Calculated properties

At the DFT-LDA level, the point defect O_Br in Sr2BN2Br (R-3m) (1/4 substitution) (remark: doubtful: it includes the strain energy of another functional's geometry) shows a substitutional energy of 2.19 eV.
According to MACE-MPA-0 (machine-learned potential), the point defect Sr_Sc in double perovskite Ba2ScNbO6 (1/4 substitution) has a substitutional energy of 4.88 eV.
According to DFT-LDA, the point defect W_Nb (next to 6 N) in TaNb2CN2 (P3m1) (1/8 substitution) (remark: doubtful: it includes the strain energy of another functional's geometry) has a substitutional energy of 1.04 eV.
According to DFT (r2SCAN), the point defect As_Sb in CsRbAgSbCl6 (F-43m) (1/4 substitution) has a substitutional energy of 0.94 eV.